formula  space group  case  method  remark  longitudinal speed of sound in a polycrystal [km/s]  transverse speed of sound in a polycrystal [km/s]  elastic Debye temperature [K]  measured
Mg₂GdCu  I4/mmm, No. 139  -  PBEsol  -  3.644  1.736  213.9  -
Ag₃PS₄  P4̄3m, No. 215  -  vdW-DF-cx  -  4.028  1.532  185.6  -
antiperovskite Ca₃SnO  Pm3̄m, No. 221  -  optB88-vdW  -  5.731  3.606  419.7  -
Al₄N₃P  Cm, No. 8  -  PBEsol  -  9.233  5.089  725.6  -
B2 CuTi  -  -  SevenNet-l3i5 (machine-learned potential)  -  5.240  2.260  311.1  Cu0.5Ti0.5 (alloy, amorphous): Debye temperature = 326 K (calorimetric, melt-spun ribbon, from low-temperature T^3 term, pulse calorimetry)
Ni₂Au  P3̄m1, No. 164  on the lattice of Rh2Au  PBEsol  -  3.297  1.658  226.1  -
Cd2HfZrN4  Imma  Imma order with 62% unlike pairs  PBEsol  -  5.839  3.035  436.7  -
Mn₄Co₃Pt  P4/mmm, No. 123  -  PBEsol  -  5.845  3.191  463.2  -
TaNi₇  Fm3̄m, No. 225  -  MACE-MPA-0 (machine-learned potential)  -  5.562  2.815  413.3  -
Ta₇Ru  Im3̄m, No. 229  -  PET-OMat-S (machine-learned potential)  -  4.055  1.717  222.3  -
TiVCo₄  F4̄3m, No. 216  -  MACE-MPA-0 (machine-learned potential)  -  5.734  2.840  412.0  -
CrCu7  Fm-3m  -  MACE-MPA-0 (machine-learned potential)  -  4.717  2.300  331.8  -
CrMn₂Ni  Fm3̄m, No. 225  -  r²SCAN  doubtful: the cell is unstable against strain in DFT  5.683  2.927  404.3  -
L12 AgCu₃  -  -  r²SCAN  -  4.641  2.230  318.0  -
MoGaF₆  Fm3̄m, No. 225  -  MACE-MPA-0 (machine-learned potential)  -  6.500  3.341  441.4  -
Ti₇Ni  Im3̄m, No. 229  -  MEAM (force field)  -  5.353  2.083  275.8  -
VFeAs₂  Pmc2₁, No. 26  -  PBEsol  -  6.076  3.441  474.1  -
Y₂AuCu  Fm3̄m, No. 225  -  PET-MAD-S 1.6 (machine-learned potential)  -  3.829  1.944  231.3  -
rock-salt CaO  Fm-3m  -  PET-OMat-S (machine-learned potential)  -  7.883  4.687  638.5  longitudinal speed of sound = 8.118 km/s (rock salt, 298 K, Hill average of single-crystal constants, ultrasonic pulse), transverse speed of sound = 4.812 km/s (lime, polycrystal, 298 K, 98% dense, ultrasonic interferometry), Debye temperature = 673 K (rock salt, single crystal, 298 K, from elastic constants, Hill average from single-crystal constants)
TiPt₇  Fm3̄m, No. 225  -  EAM (force field)  -  4.114  1.693  230.1  -
VPt3  Pm-3m  -  SevenNet-0 (machine-learned potential)  -  4.390  1.860  253.3  -
Fe₃Rh  Fm3̄m, No. 225  -  SevenNet-l3i5 (machine-learned potential)  -  4.960  1.493  216.5  -
NbNi₄Al  F4̄3m, No. 216  -  PET-OMat-S (machine-learned potential)  -  6.141  3.096  446.0  -
altaite (PbTe)  -  -  MACE-MPA-0 (machine-learned potential)  -  2.891  1.610  162.6  longitudinal speed of sound = 2900 m/s (NaCl type), transverse speed of sound = 1600 m/s (NaCl type), Debye temperature = 125 K (cubic, single crystal)
Ga₂Al₂B₃N₇  Imm2, No. 44  -  PBEsol  -  10.31  6.096  983.2  -
Ir₇Zn  Fm3̄m, No. 225  -  GFN1-xTB (tight binding)  -  4.154  2.357  316.8  -
Ru₄Co₂PdNi  Amm2, No. 38  -  r²SCAN  -  5.978  3.177  452.2  -
Ba2RuCdO6  Fm-3m  -  MACE-MPA-0 (machine-learned potential)  -  5.124  2.649  358.0  -
PdBr₂  Pa3̄, No. 205  -  PET-OMAD-S (machine-learned potential)  -  3.848  1.684  203.4  -
Fe₅Ni₇  Cmmm, No. 65  -  PBEsol  -  6.089  3.161  477.8  -
CaBi2O4  Fd-3m  -  MACE-MPA-0+D3(BJ) (machine-learned potential)  -  4.529  2.022  261.1  -
TaP  Fm3̄m, No. 225  -  r²SCAN  -  5.347  2.852  376.0  -